First-principles data

DFT (r2SCAN) gives a Zn atom (neighbours O at 1.81, 1.83 and 2.02 Å; nearest metal Ga at 3.02 Å; 2.45 Å from the defect) at an O vacancy (charge +1; the missing O was bonded to 1 Ga and 3 Zn; nearest metals Ga at 1.8 Å, Zn at 2.5 Å, Zn at 2.5 Å, Zn at 2.7 Å and Zn at 3.7 Å) in a-InGaZnO4 (low density, 5.24 g/cc) (remark: a learned potential made the glass; this form is never the stable one in HSE06) a l = 0 component of the spin population in the atom's PAW augmentation sphere of -0.001 electrons, a p-orbital spin population in the atom's PAW sphere of 0.004 electrons and a d spin density integrated over the atom's PAW sphere of 0.011 electrons.